First-principles data

Compound	Symmetry	Method	Calculated E<sub>g</sub> [eV]
LaAuS2	Pnnm	GW (G₀W₀@r2SCAN)	2.73